DFT results

## Li4BiInO6 in P2/c, #13
an optimally tuned hybrid (PBE-based) results
optimally tuned αSR: 28.4 %
spread of the Wannier function used for tuning: 1.03 Å²

## Ag5InGa24Se40 in P1, #1
r²SCAN+rVV10 results
density: 5.30 g cm⁻³
energy above the convex hull of competing phases: 6 meV/atom
cohesive energy of the solid: 3.48 eV atom⁻¹